Computed values

Within r²SCAN+rVV10, CsCuTeS3 (space group P213) is found to have a pressure coefficient of the mean refractive index of 109.27 10⁻³ per GPa, a highest AO figure of merit for longitudinal acoustic waves of 343.92 10⁻¹⁵ s³/kg and a highest value of the Brillouin figure n⁷p²/(ρv) of 3317.8 10⁻⁹ m² s/kg.
AgCuHgI6Zn (space group No. 5) was studied in r²SCAN+rVV10, where its pressure coefficient of the mean refractive index equals 52.79 10⁻³ per GPa, its stress-optical constant C_max equals 91.6 per TPa, its highest AO figure of merit for longitudinal acoustic waves equals 156.70 10⁻¹⁵ s³/kg and its highest value of the Brillouin figure n⁷p²/(ρv) equals 1608 10⁻⁹ m² s/kg.